Relaxed structures from a DFT study of the reaction SiMe3(NMe2) → SiMe3* + NMe2* (dissociative adsorption) on bare Ti(0001)

They can include metastable forms and reference structures, such as a clean host or a free molecule. Learned potentials proposed many of the starting structures, and made any amorphous part.

A slab (C5H15NSiTi64, net moment 0.7 μB), relaxed in r2SCAN+rVV10 with the first 32 atoms held:
86
Lattice="11.7103 0 0 -5.8552 10.1414 0 0 0 27.5" pbc="T T F"
Ti 0 1.69 6
Ti 2.928 1.69 6
Ti 5.855 1.69 6
Ti 8.783 1.69 6
Ti -1.464 4.226 6
Ti 1.464 4.226 6
Ti 4.391 4.226 6
Ti 7.319 4.226 6
Ti -2.928 6.761 6
Ti 0 6.761 6
Ti 2.928 6.761 6
Ti 5.855 6.761 6
Ti -4.391 9.296 6
Ti -1.464 9.296 6
Ti 1.464 9.296 6
Ti 4.391 9.296 6
Ti 1.464 0.845 8.313
Ti 4.391 0.845 8.313
Ti 7.319 0.845 8.313
Ti 10.246 0.845 8.313
Ti 0 3.381 8.313
Ti 2.928 3.381 8.313
Ti 5.855 3.381 8.313
Ti 8.783 3.381 8.313
Ti -1.464 5.916 8.313
Ti 1.464 5.916 8.313
Ti 4.391 5.916 8.313
Ti 7.319 5.916 8.313
Ti -2.928 8.451 8.313
Ti 0 8.451 8.313
Ti 2.928 8.451 8.313
Ti 5.855 8.451 8.313
Ti 2.899 1.657 10.737
Ti 8.812 1.659 10.735
Ti 5.857 6.812 10.736
Ti 0.001 1.705 10.771
Ti 5.853 1.767 10.82
Ti -1.467 4.25 10.757
Ti 1.467 4.25 10.756
Ti 4.464 4.187 10.8
Ti 7.245 4.187 10.801
Ti -2.91 6.738 10.757
Ti 2.908 6.741 10.756
Ti -0.002 6.767 10.786
Ti -4.411 9.296 10.771
Ti -1.443 9.313 10.761
Ti 1.444 9.313 10.761
Ti 4.409 9.294 10.772
Ti 4.389 0.874 12.946
Ti 7.323 0.875 12.941
Ti 2.931 3.369 12.895
Ti 8.779 3.37 12.895
Ti 4.407 5.908 12.901
Ti 7.3 5.905 12.906
Ti -2.926 8.452 12.933
Ti 2.926 8.454 12.936
Ti 1.451 0.841 12.972
Ti 10.259 0.841 12.97
Ti 0 3.388 12.959
Ti -1.463 5.916 12.986
Ti 1.461 5.917 12.983
Ti 5.855 8.45 13
Ti 0.001 8.459 12.972
Ti 5.853 3.371 13.363
H 4.509 0.323 15.483
H 7.352 0.395 15.501
H 4.621 5.289 15.592
H 6.957 5.353 15.596
N 5.839 3.561 15.752
H 3.721 3.787 15.85
H 7.94 3.905 15.869
C 4.625 4.331 16.125
C 7.004 4.399 16.133
H 3.451 1.54 16.217
H 8.329 1.67 16.243
C 4.372 0.972 16.359
C 7.439 1.053 16.377
Si 5.877 2.013 16.706
H 4.213 0.297 17.208
H 7.623 0.392 17.23
H 4.605 4.551 17.2
H 7 4.625 17.208
C 5.857 2.453 18.53
H 4.958 2.989 18.837
H 6.726 3.035 18.844
H 5.879 1.516 19.094

A slab (C5H15NSiTi64, net moment 0.7 μB), relaxed in r2SCAN+rVV10 with the first 32 atoms held:
86
Lattice="11.7103 0 0 -5.8552 10.1414 0 0 0 27.5" pbc="T T F"
Ti 0 1.69 6
Ti 2.928 1.69 6
Ti 5.855 1.69 6
Ti 8.783 1.69 6
Ti -1.464 4.226 6
Ti 1.464 4.226 6
Ti 4.391 4.226 6
Ti 7.319 4.226 6
Ti -2.928 6.761 6
Ti 0 6.761 6
Ti 2.928 6.761 6
Ti 5.855 6.761 6
Ti -4.391 9.296 6
Ti -1.464 9.296 6
Ti 1.464 9.296 6
Ti 4.391 9.296 6
Ti 1.464 0.845 8.313
Ti 4.391 0.845 8.313
Ti 7.319 0.845 8.313
Ti 10.246 0.845 8.313
Ti 0 3.38 8.313
Ti 2.928 3.38 8.313
Ti 5.855 3.38 8.313
Ti 8.783 3.38 8.313
Ti -1.464 5.916 8.313
Ti 1.464 5.916 8.313
Ti 4.391 5.916 8.313
Ti 7.319 5.916 8.313
Ti -2.928 8.451 8.313
Ti 0 8.451 8.313
Ti 2.928 8.451 8.313
Ti 5.855 8.451 8.313
Ti 7.322 4.277 10.737
Ti 4.409 9.249 10.744
Ti -1.5 9.275 10.729
Ti 5.923 1.639 10.799
Ti 0.005 1.712 10.751
Ti 2.936 1.716 10.76
Ti 8.707 1.667 10.797
Ti -1.446 4.203 10.759
Ti 1.473 4.231 10.782
Ti 4.368 4.205 10.752
Ti -2.94 6.757 10.776
Ti 0.008 6.76 10.751
Ti 2.897 6.8 10.771
Ti 5.882 6.757 10.766
Ti -4.395 9.313 10.77
Ti 1.493 9.373 10.826
Ti 4.394 0.833 12.904
Ti 10.247 0.837 12.881
Ti 5.869 3.37 12.896
Ti 8.768 3.379 12.911
Ti -1.465 5.912 12.947
Ti 4.389 5.92 12.921
Ti -0.004 8.475 12.909
Ti 1.47 0.852 12.961
Ti 0.005 3.381 12.976
Ti 2.926 3.381 12.988
Ti 1.459 5.921 12.964
Ti 7.319 5.914 13.001
Ti -2.938 8.448 12.97
Ti 5.869 8.446 12.967
Ti 2.935 8.483 12.997
Ti 7.319 0.847 13.357
H 2.455 7.808 15.346
H 6.166 2.824 15.64
H 8.527 2.787 15.568
H -0.646 8.899 15.57
H 3.682 9.06 15.675
N 7.322 1.051 15.756
H 5.214 1.341 15.837
H 9.434 1.301 15.9
C 6.131 1.848 16.139
C 8.517 1.846 16.132
C 2.829 8.52 16.101
C -0.217 8.856 16.579
Si 1.466 9.641 16.698
H -0.148 7.8 16.854
H 3.213 7.908 16.923
H 6.102 2.031 17.223
H 8.506 2.101 17.199
H -0.933 9.332 17.254
C 1.806 10.034 18.499
H 8.695 0.195 18.675
H 7.006 0.663 18.909
H 1.632 9.123 19.079

A slab (C5H15NSiTi64, net moment 4.9 μB), relaxed in r2SCAN+rVV10 with the first 32 atoms held:
86
Lattice="11.7103 0 0 -5.8552 10.1414 0 0 0 27.5" pbc="T T F"
Ti 0 1.69 6
Ti 2.928 1.69 6
Ti 5.855 1.69 6
Ti 8.783 1.69 6
Ti -1.464 4.226 6
Ti 1.464 4.226 6
Ti 4.391 4.226 6
Ti 7.319 4.226 6
Ti -2.928 6.761 6
Ti 0 6.761 6
Ti 2.928 6.761 6
Ti 5.855 6.761 6
Ti -4.391 9.296 6
Ti -1.464 9.296 6
Ti 1.464 9.296 6
Ti 4.391 9.296 6
Ti 1.464 0.845 8.313
Ti 4.391 0.845 8.313
Ti 7.319 0.845 8.313
Ti 10.246 0.845 8.313
Ti 0 3.381 8.313
Ti 2.928 3.381 8.313
Ti 5.855 3.381 8.313
Ti 8.783 3.381 8.313
Ti -1.464 5.916 8.313
Ti 1.464 5.916 8.313
Ti 4.391 5.916 8.313
Ti 7.319 5.916 8.313
Ti -2.928 8.451 8.313
Ti 0 8.451 8.313
Ti 2.928 8.451 8.313
Ti 5.855 8.451 8.313
Ti 2.981 1.648 10.748
Ti 1.409 4.199 10.73
Ti 7.254 4.235 10.731
Ti -2.935 6.748 10.728
Ti -0.043 6.808 10.745
Ti -4.396 9.297 10.72
Ti 1.459 9.292 10.744
Ti 4.432 9.3 10.728
Ti 8.761 1.612 10.764
Ti -0.022 1.715 10.788
Ti 5.911 1.72 10.782
Ti -1.444 4.239 10.759
Ti 4.431 4.206 10.759
Ti 2.916 6.71 10.783
Ti 5.829 6.799 10.752
Ti -1.394 9.352 10.819
Ti 8.745 3.337 12.825
Ti 1.493 0.847 12.913
Ti 2.867 3.418 12.874
Ti -1.505 5.935 12.93
Ti 1.384 5.883 12.91
Ti 7.299 5.922 12.909
Ti -2.909 8.482 12.88
Ti 2.951 8.469 12.915
Ti 5.901 8.489 12.944
Ti 10.215 0.804 12.979
Ti -0.033 3.368 13.006
Ti 4.442 5.889 12.958
Ti 4.466 0.985 13.061
Ti 5.819 3.319 13.072
Ti 0.099 8.406 13.053
Ti 7.27 0.723 13.17
H 3.982 7.522 14.537
N 5.858 1.724 14.637
H 6.878 3.653 14.776
H 4.339 0.217 15.001
H -0.656 7.899 15.215
Si 1.802 8.834 15.252
C 6.401 2.844 15.414
C 3.226 7.542 15.392
C 4.907 1.031 15.522
H 2.849 6.528 15.556
C 0.229 7.921 15.885
H 4.176 1.725 15.952
H 7.24 2.539 16.046
H 5.631 3.325 16.03
H 0.45 6.875 16.11
H 3.893 7.808 16.219
H 5.422 0.497 16.323
H 9.079 0.316 16.506
C 2.252 9.994 16.692
H -0.127 8.398 16.804
H 7.388 0.649 16.877
H 2.323 9.404 17.613

A slab (C5H15NSiTi64, net moment 3.8 μB), relaxed in r2SCAN+rVV10 with the first 32 atoms held:
86
Lattice="11.7103 0 0 -5.8552 10.1414 0 0 0 27.5" pbc="T T F"
Ti 0 1.69 6
Ti 2.928 1.69 6
Ti 5.855 1.69 6
Ti 8.783 1.69 6
Ti -1.464 4.226 6
Ti 1.464 4.226 6
Ti 4.391 4.226 6
Ti 7.319 4.226 6
Ti -2.928 6.761 6
Ti 0 6.761 6
Ti 2.928 6.761 6
Ti 5.855 6.761 6
Ti -4.391 9.296 6
Ti -1.464 9.296 6
Ti 1.464 9.296 6
Ti 4.391 9.296 6
Ti 1.464 0.845 8.313
Ti 4.391 0.845 8.313
Ti 7.319 0.845 8.313
Ti 10.246 0.845 8.313
Ti 0 3.381 8.313
Ti 2.928 3.381 8.313
Ti 5.855 3.381 8.313
Ti 8.783 3.381 8.313
Ti -1.464 5.916 8.313
Ti 1.464 5.916 8.313
Ti 4.391 5.916 8.313
Ti 7.319 5.916 8.313
Ti -2.928 8.451 8.313
Ti 0 8.451 8.313
Ti 2.928 8.451 8.313
Ti 5.855 8.451 8.313
Ti 4.43 4.181 10.738
Ti 7.25 4.24 10.734
Ti 2.892 6.71 10.735
Ti -2.9 6.756 10.748
Ti 5.854 6.799 10.73
Ti -4.411 9.28 10.738
Ti -1.466 9.349 10.749
Ti 4.435 9.272 10.724
Ti 8.743 1.63 10.771
Ti 0.002 1.733 10.788
Ti 3.001 1.653 10.752
Ti 5.945 1.662 10.83
Ti -1.462 4.237 10.769
Ti 1.406 4.237 10.758
Ti 0.014 6.798 10.772
Ti 1.489 9.37 10.774
Ti 1.506 0.826 12.912
Ti 10.203 0.795 12.927
Ti 8.729 3.346 12.858
Ti 2.844 3.412 12.87
Ti 4.426 5.895 12.878
Ti 7.323 5.931 12.905
Ti 2.915 8.418 12.884
Ti -2.903 8.481 12.907
Ti 0.059 8.514 12.949
Ti 5.823 3.307 13.05
Ti -0.045 3.384 13.009
Ti -1.459 5.947 12.959
Ti 1.444 5.923 12.987
Ti 5.872 8.456 12.966
Ti 4.498 0.911 13.094
Ti 7.256 0.782 13.461
N 5.655 1.859 14.709
H 6.641 3.789 14.883
H 4.21 0.272 15.041
H 8.2 1.268 15.316
Si 1.586 8.789 15.271
C 6.055 3.038 15.487
C 4.701 1.136 15.561
H 3.98 7.929 15.581
H 3.908 1.796 15.93
H 5.188 3.552 15.919
H 2.793 6.658 15.896
H -0.878 8.405 15.891
C 7.992 0.385 15.966
C 2.993 7.726 16.01
H 6.757 2.778 16.285
C 0.106 8.188 16.309
H 8.974 0.199 16.407
H 5.206 0.661 16.407
H 0.181 7.102 16.403
H 7.327 0.736 16.759
H 3.047 7.955 17.082
H 0.157 8.615 17.318

A slab (C5H15NSiTi64, net moment 5.6 μB), relaxed in r2SCAN+rVV10 with the first 32 atoms held:
86
Lattice="11.7103 0 0 -5.8552 10.1414 0 0 0 27.5" pbc="T T F"
Ti 0 1.69 6
Ti 2.928 1.69 6
Ti 5.855 1.69 6
Ti 8.783 1.69 6
Ti -1.464 4.226 6
Ti 1.464 4.226 6
Ti 4.391 4.226 6
Ti 7.319 4.226 6
Ti -2.928 6.761 6
Ti 0 6.761 6
Ti 2.928 6.761 6
Ti 5.855 6.761 6
Ti -4.391 9.296 6
Ti -1.464 9.296 6
Ti 1.464 9.296 6
Ti 4.391 9.296 6
Ti 1.464 0.845 8.313
Ti 4.391 0.845 8.313
Ti 7.319 0.845 8.313
Ti 10.246 0.845 8.313
Ti 0 3.381 8.313
Ti 2.928 3.381 8.313
Ti 5.855 3.381 8.313
Ti 8.783 3.381 8.313
Ti -1.464 5.916 8.313
Ti 1.464 5.916 8.313
Ti 4.391 5.916 8.313
Ti 7.319 5.916 8.313
Ti -2.928 8.451 8.313
Ti 0 8.451 8.313
Ti 2.928 8.451 8.313
Ti 5.855 8.451 8.313
Ti 0.047 1.668 10.741
Ti 8.774 1.743 10.75
Ti 1.47 4.208 10.702
Ti -2.935 6.747 10.68
Ti 5.856 6.79 10.729
Ti 2.94 1.597 10.76
Ti 5.821 1.774 10.806
Ti -1.47 4.196 10.758
Ti 4.442 4.248 10.762
Ti 7.327 4.19 10.793
Ti 0.029 6.81 10.755
Ti 2.907 6.803 10.768
Ti -4.466 9.29 10.753
Ti -1.437 9.276 10.771
Ti 4.316 9.255 10.786
Ti 1.428 9.389 10.835
Ti 10.243 0.882 12.884
Ti 0.039 3.344 12.906
Ti 2.973 3.327 12.869
Ti 1.463 5.81 12.896
Ti -1.471 5.945 12.855
Ti 4.38 5.961 12.914
Ti 7.307 5.953 12.877
Ti -2.954 8.425 12.854
Ti 1.494 0.802 12.968
Ti 4.495 0.784 13.003
Ti 5.761 8.456 12.969
Ti 7.318 1.04 13.095
Ti 8.804 3.405 13.062
Ti 5.876 3.472 13.125
Ti 0.084 8.423 13.113
Ti 2.717 8.435 13.094
H 1.429 7.265 14.021
N -0.027 10.097 14.422
H 7.992 0.175 14.705
H -1.955 4.299 14.749
C 1.281 9.534 14.652
H 5.144 4.012 15.178
H 3.992 0.564 15.286
Si 7.552 2.897 15.354
C 4.993 0.214 15.603
C 9.007 4.137 15.579
H 1.376 9.056 15.631
H 8.642 5.134 15.839
C 5.958 3.815 15.912
H -1.024 9.431 16.166
H 5.416 0.981 16.251
H 6.215 4.797 16.316
H -2.066 3.768 16.388
H 8.951 1.33 16.681
H 5.468 3.238 16.702
C 7.951 1.748 16.82
H 7.266 0.919 16.985
H 7.963 2.356 17.73

A slab (C5H15NSiTi64, net moment 7.2 μB), relaxed in r2SCAN+rVV10 with the first 32 atoms held:
86
Lattice="11.7103 0 0 -5.8552 10.1414 0 0 0 27.5" pbc="T T F"
Ti 0 1.69 6
Ti 2.928 1.69 6
Ti 5.855 1.69 6
Ti 8.783 1.69 6
Ti -1.464 4.226 6
Ti 1.464 4.226 6
Ti 4.391 4.226 6
Ti 7.319 4.226 6
Ti -2.928 6.761 6
Ti 0 6.761 6
Ti 2.928 6.761 6
Ti 5.855 6.761 6
Ti -4.391 9.296 6
Ti -1.464 9.296 6
Ti 1.464 9.296 6
Ti 4.391 9.296 6
Ti 1.464 0.845 8.313
Ti 4.391 0.845 8.313
Ti 7.319 0.845 8.313
Ti 10.246 0.845 8.313
Ti 0 3.38 8.313
Ti 2.928 3.38 8.313
Ti 5.855 3.38 8.313
Ti 8.783 3.38 8.313
Ti -1.464 5.916 8.313
Ti 1.464 5.916 8.313
Ti 4.391 5.916 8.313
Ti 7.319 5.916 8.313
Ti -2.928 8.451 8.313
Ti 0 8.451 8.313
Ti 2.928 8.451 8.313
Ti 5.855 8.451 8.313
Ti -0.073 1.689 10.742
Ti 2.864 1.704 10.7
Ti 5.866 1.675 10.739
Ti 7.322 4.204 10.677
Ti 2.935 6.67 10.734
Ti -2.836 6.814 10.705
Ti 5.78 6.833 10.698
Ti -1.527 9.245 10.744
Ti 8.718 1.688 10.823
Ti 4.516 4.146 10.822
Ti -1.498 4.236 10.758
Ti 1.533 4.24 10.755
Ti 0.095 6.701 10.754
Ti -4.372 9.192 10.807
Ti 1.441 9.345 10.77
Ti 4.466 9.335 10.787
Ti 4.333 0.827 12.84
Ti 7.331 6.023 12.768
Ti 2.938 8.366 12.832
Ti 1.407 0.798 12.871
Ti 3.012 3.347 12.948
Ti 0.086 3.427 12.878
Ti 4.481 5.861 12.942
Ti -1.452 5.976 12.938
Ti -0.05 8.408 12.894
Ti 10.134 0.906 13.015
Ti 1.514 5.89 13.021
Ti 6.103 3.275 13.143
Ti 8.83 3.488 13.074
Ti 5.855 8.408 13.138
Ti 7.245 0.766 13.157
Ti -2.962 8.413 13.181
H 7.404 4.549 13.872
H 5.623 1.515 13.976
N 8.858 1.699 14.411
C 7.651 2.395 14.483
H 5.035 8.848 15.051
H -2.296 9.065 15.078
Si 7.286 7.345 15.174
H 10.494 0.909 15.497
H 7.311 2.637 15.496
C 9.521 1.384 15.69
C -2.915 8.423 15.755
C 5.746 8.361 15.763
H -2.195 7.757 16.237
H 8.911 0.695 16.28
H 9.709 2.301 16.253
H 6.451 5.299 16.335
H 8.219 5.317 16.287
H 5.108 7.676 16.327
C 7.332 5.935 16.435
H 6.067 9.171 16.425
H -3.279 9.14 16.496
H 7.355 6.348 17.449
